Crystal & System & Functional & Result \\
\hline
monoclinic P21/c HfO$_2$ co-doped with Sc (12.5%) and Mo (6.25%) on the cation sublattice & cell and ions relaxed to zero stress, single Hf$_{26}$Sc$_4$Mo$_2$O$_{64}$ SQS cell & r²SCAN+rVV10 & Q$_{Bader}$(Sc), mean 2.12 e; Q$_{Bader}$(Hf), mean 2.72 e; Q$_{Bader}$(Mo), mean 2.85 e; Q$_{Bader}$(O), mean -1.33 e \\
non-polar orthorhombic Hf$_{0.5}$Zr$_{0.5}$O$_2$ (space group Pbcn) co-doped with 12.5 cat.% Sc and 6.25 cat.% Mo & cell and ions relaxed to zero stress, single Hf$_{13}$Zr$_{13}$Sc$_4$Mo$_2$O$_{64}$ SQS cell & r²SCAN+rVV10 & Q$_{Bader}$(Sc), mean 2.14 e; Q$_{Bader}$(Hf), mean 2.73 e; Q$_{Bader}$(Zr), mean 2.70 e; Q$_{Bader}$(Mo), mean 2.88 e; Q$_{Bader}$(O), mean -1.33 e \\